a shorted capacitor of polar (Pca21) Hf0.5Zr0.5O2 (001) between Ti-ended TiN(111) electrodes, 8 cation planes thick, ordered alloy, rock-salt TiN strained to fit the film, abrupt single-domain model, polarization counted from cubic fluorite, with La in place of all the outermost cations and 1/2 O removed for each outermost cation at its top interface, polarized away from the top interface, planes counted from the interface that the polarization points away from / r²SCAN+rVV10 (remark: not checked against measurements; the film became distorted at an interface) / density of states at the Fermi level in cation plane 1: 0.087 per eV per cation / density of states at the Fermi level in cation plane 2: 0.0037 per eV per cation / density of states at the Fermi level in cation plane 3: 0.00032 per eV per cation / density of states at the Fermi level in cation plane 4: 6.1e-05 per eV per cation / density of states at the Fermi level in cation plane 5: 0.00047 per eV per cation / density of states at the Fermi level in cation plane 6: 0.0077 per eV per cation
zero-bias junction of FE ZrO₂(001) (Pca2_1) with Ti-terminated TiN(111) on both sides, 8 cation planes thick, rock-salt TiN strained to fit the film, abrupt single-domain model, polarization counted from cubic fluorite, polarized from bottom to top, with one O moved from the film's outermost layer into the electrode at the top interface, one per 80 Å², neutral cell, planes counted from the interface that the polarization points away from / r²SCAN+rVV10 (remark: not checked against measurements; an electrode reconstructed; the defect may be spread over several sites) / density of states at the Fermi level in cation plane 1: 0.25 per eV per cation / density of states at the Fermi level in cation plane 2: 0.019 per eV per cation / density of states at the Fermi level in cation plane 3: 0.0021 per eV per cation / density of states at the Fermi level in cation plane 4: 0.00070 per eV per cation / density of states at the Fermi level in cation plane 5: 0.0025 per eV per cation / density of states at the Fermi level in cation plane 6: 0.035 per eV per cation
zero-bias junction of FE Hf₀.₅Zr₀.₅O₂(001) (Pca2_1) with Ta-terminated TaN(111) on both sides, 8 cation planes thick, ordered alloy, rock-salt TaN strained to fit the film, abrupt single-domain model, polarization counted from cubic fluorite, with 1/2 H added for each outermost cation at its top interface, polarized toward the top interface, planes counted from the interface that the polarization points away from / r²SCAN+rVV10 (remark: not checked against measurements; an electrode reconstructed) / density of states at the Fermi level in cation plane 1: 0.28 per eV per cation / density of states at the Fermi level in cation plane 2: 0.014 per eV per cation / density of states at the Fermi level in cation plane 3: 0.0014 per eV per cation / density of states at the Fermi level in cation plane 4: 0.00018 per eV per cation / density of states at the Fermi level in cation plane 5: 0.00031 per eV per cation / density of states at the Fermi level in cation plane 6: 0.0037 per eV per cation
metal-ferroelectric-metal stack of (111)-oriented Pca2_1 Hf₀.₅Zr₀.₅O₂ and Rh(111) electrodes at zero bias, 6 cation planes thick, ordered alloy, fcc Rh strained to fit the film, abrupt single-domain model, polarization counted from cubic fluorite, with 1/2 O removed for each outermost cation at its top interface, polarized away from the top interface, planes counted from the interface that the polarization points away from / r²SCAN+rVV10 (remark: not checked against measurements) / density of states at the Fermi level in cation plane 1: 0.094 per eV per cation / density of states at the Fermi level in cation plane 2: 0.0047 per eV per cation / density of states at the Fermi level in cation plane 3: 0.00025 per eV per cation / density of states at the Fermi level in cation plane 4: 0.00026 per eV per cation / density of states at the Fermi level in cation plane 5: 0.0045 per eV per cation / density of states at the Fermi level in cation plane 6: 0.083 per eV per cation
Pt(111)/wz-Al₀.₆₇Sc₀.₃₃N(0001)/Pt(111) heterostructure under short-circuit conditions, 8 cation planes thick, ordered alloy with zigzag chains of the rarer cation, fcc Pt strained to fit the film, abrupt single-domain model, with Ru in place of the metal of the electrode's first plane at its top interface, polarized toward the top interface, planes counted from the interface that the polarization points away from / r²SCAN+rVV10 (remark: not checked against measurements) / density of states at the Fermi level in cation plane 1: 0.020 per eV per cation / density of states at the Fermi level in cation plane 2: 0.0033 per eV per cation / density of states at the Fermi level in cation plane 3: 0.00038 per eV per cation / density of states at the Fermi level in cation plane 4: 0.00012 per eV per cation / density of states at the Fermi level in cation plane 5: 0.00016 per eV per cation / density of states at the Fermi level in cation plane 6: 0.0015 per eV per cation
ferroelectric Pca2_1 HfO₂(111) film sandwiched between Ru(0001) electrodes under short-circuit conditions, 6 cation planes thick, hcp Ru strained to fit the film, abrupt single-domain model, polarization counted from cubic fluorite, with 1/2 O removed for each outermost cation at its top interface, polarized toward the top interface, planes counted from the interface that the polarization points away from / r²SCAN+rVV10 (remark: not checked against measurements) / density of states at the Fermi level in cation plane 1: 0.12 per eV per cation / density of states at the Fermi level in cation plane 2: 0.0058 per eV per cation / density of states at the Fermi level in cation plane 3: 0.00031 per eV per cation / density of states at the Fermi level in cation plane 4: 0.00036 per eV per cation / density of states at the Fermi level in cation plane 5: 0.0089 per eV per cation / density of states at the Fermi level in cation plane 6: 0.18 per eV per cation
a shorted capacitor of wurtzite AlN (0001) between Nb(111) electrodes, 8 cation planes thick, bcc Nb strained to fit the film, abrupt single-domain model, planes counted from the interface that the polarization points away from / r²SCAN+rVV10 (remark: not checked against measurements; an electrode reconstructed) / density of states at the Fermi level in cation plane 1: 0.0071 per eV per cation / density of states at the Fermi level in cation plane 2: 0.00077 per eV per cation / density of states at the Fermi level in cation plane 3: 8.1e-05 per eV per cation / density of states at the Fermi level in cation plane 4: 1.6e-05 per eV per cation / density of states at the Fermi level in cation plane 5: 6.3e-05 per eV per cation / density of states at the Fermi level in cation plane 6: 0.00037 per eV per cation
MFM capacitor at 0 V (ferroelectric: tetragonal P4mm KNbO₃ (001), both electrodes: Ir (001)), 16 cation planes thick, NbO₂ bottom and KO top terminations, fcc Ir coherently strained to the film, atomically sharp monodomain model, upward polarization (toward the top interface), layer index counted from the interface P points away from / r²SCAN+rVV10 (remark: not checked against measurements) / density of states at the Fermi level in cation plane 1: 0.21 per eV per cation / density of states at the Fermi level in cation plane 2: 0.0033 per eV per cation / density of states at the Fermi level in cation plane 3: 0.0052 per eV per cation / density of states at the Fermi level in cation plane 4: 8.6e-05 per eV per cation / density of states at the Fermi level in cation plane 5: 0.00044 per eV per cation / density of states at the Fermi level in cation plane 6: 4.7e-06 per eV per cation